DFT results

Calculations on a defect pair of a P dopant on a Si site and a vanadium dopant on a Si site in 4H-silicon carbide in P63mc, no. 186 (4H polytype, charge 0, C1 symmetry) with r²SCAN yield an average distance between the defect P atom and 3 neighboring C atoms of 1.805 Å and a net μ_spin of 2 Bohr magnetons.